Calculated properties

formula, system, functional, remark, result
"Si(111):H with one H on every top-layer Si atom, after uptake of 0.9 HF per nm²", cell area 1.15 nm², r2SCAN+rVV10, "a rebuilt layer, which a real surface needn't reach", mean net atomic charge (Bader) of added F with 1 Si neighbors -0.88 e; mean F-Si bond length for added F bonded to 1 Si 1.624 Å
"hydroxylated monoclinic HfO2(-111), with 2.3 terminal OH and 2.3 bridging OH per nm², after replacing 0.8 OH per nm² by F", 1.31 nm² cell, r2SCAN+rVV10, -, mean net atomic charge (Bader) of added F with 1 Hf neighbors -0.74 e; mean F-Hf bond length for added F bonded to 1 Hf 1.948 Å
"rearranged form of amorphous Si3N4 with F and NH, after replacing 5.2 N per nm² by 3 F each", cell area 1.16 nm², r2SCAN+rVV10, "a rebuilt layer, which a real surface needn't reach; one patch of a glass that a learned potential made", mean net atomic charge (Bader) of added F with 1 Si neighbors -0.86 e; mean F-Si bond length for added F bonded to 1 Si 1.575 Å
"initially bare rutile TiO2(110), after adsorbing 2.6 HBr per nm²", 1.15 nm² cell, r2SCAN+rVV10, sensitive to the slab's thickness, mean net atomic charge (Bader) of added Br with 1 Ti neighbors -0.53 e; mean Br-Ti bond length for added Br bonded to 1 Ti 2.452 Å